compound  space group  theory  remark  result
GaHf2C  P63/mmc, hexagonal  GGA-PBEsol  -  frequency of the lowest Γ-point optical mode (negative values denote imaginary frequencies) 52.69 1/cm; ab-plane electron-phonon resistivity at room temperature 12.56 uOhm cm; phonon-limited electrical resistivity ρc at room temperature 67.38 uOhm cm; λ 0.250; mean free path of electrons at room temperature 10.74 nm
Sn4AuIr  P4/mmm, tetragonal  HSE  without LO-TO splitting  highest Γ-point phonon frequency 180 1/cm
WZn7  Fm-3m  PET-OMat-S (machine-learned potential)  -  bulk modulus B0 117 GPa
In2AuPtTi2  P-6m2, hexagonal  HSE  -  N(E) within ~0.2 eV of EF 0.376 states/eV per atom